Simulation summary

Compound & Case & Theory & Remark & Change in transition-state energy from the clean surface, with both energies relative to the gas [eV] \\
\hline
Rh(CH₂CHCH₂)₃(ads) → Rh(CH₂CHCH₂)₂(CH₂CHCH)(ads) + H(ads) on Rh(111) at a NH precoverage of 5.7 nm⁻² & 1.57 nm² surface supercell & r2SCAN+rVV10//rev-vdW-DF2 & the same calculation in rev-vdW-DF2 missed its lab check on clean surfaces' barriers; the barrier may be too low, as DFT didn't follow the whole path; DFT didn't follow the whole path; the slab's lower magnetic state isn't used; it binds differently on the clean surface & 0.82 \\
CO₂* → CO* + O* on Mo(110) precovered with 10.7 × 10¹⁴ CO cm⁻² & 1.12 nm² surface supercell & RPBE//rev-vdW-DF2 & the saddle is mainly another motion than the bond's breaking; it binds differently on the clean surface & 2.25 \\
reaction Ru(C2H5)Cp(CO)2* + O* → Ru(C2H4)Cp(CO)2* + OH* on Ru(0001) precovered with 5.0 O per nm² & 1.59 nm² surface supercell & RPBE//rev-vdW-DF2 & the clean surface's cell may differ in width & 1.31 \\
reaction Ir(MeCp)(chd)* → Ir(cyclo[C(CH2)CHCHCHCH])(chd)* + H* on Ir(111) precovered with 5.6 NH per nm² & 1.61 nm² cell, chd: 1,3-cyclohexadiene & RPBE//rev-vdW-DF2 & the layer has a lower arrangement that the search missed; the barrier may be too high, as the path starts above the reactants' lowest state; the search may have missed a lower arrangement of the layer; it binds differently on the clean surface & 0.57 \\